{"compound": "Ba2PdH4", "space_group": "I4/mmm", "method": "r²SCAN", "CBM effective mass [mₑ]": 0.65}